Calculated properties

Compound & System & Functional & Remark & ⁶⁷Zn quadrupole coupling constant (C_Q) [MHz] \\
\hline
amorphous InGaZnO4 (cooled at 3 K/ps) & Zn atom (bonded to 4 O; 2.74 Å from the defect) at an O vacancy holding two H (charge +2; as one H on metal and a hydroxyl; the missing O was bonded to 3 In and 1 Zn; nearest metals In at 2.1 Å, In at 2.1 Å, In at 2.6 Å, Zn at 2.7 Å and Ga at 3.2 Å) & HSE06 on r²SCAN geometries & such values missed their lab check; a learned potential made the glass & 19.3 \\